First-principles data

compound	space group	system	theory	remark	result
hexagonal BaFe2Al9	P6/mmm, #191	iron-site copper, Cu doping level: 16.7%	DFT (LDA)	doubtful	DOS near EF (about ±0.4 eV) 0.379 states/eV per atom
orthorhombic NbW2MoSe8	Pmm2, #25	neutral selenium antisite on the tungsten site (site 2 of 2), 24-atom supercell	rSCAN	-	DOS near EF (about ±0.4 eV) 0.451 states/eV per atom
tetragonal Li2Fe2CS	P4mm, #99	neutral iron-site vacancy, 24-atom supercell	DFT (PBEsol)	doubtful	DOS near EF (about ±0.4 eV) 0.524 states/eV per atom; spin polarisation near the Fermi level -6.19 %
orthorhombic TaNb3P4	Pmm2, #25	biaxially strained by -1.2% in the (010) plane (tetragonal {100})	DFT (PBEsol)	doubtful: the average over energy may be far from the value at the Fermi level itself, and can even change the other way	DOS near EF (about ±0.4 eV) 0.219 states/eV per atom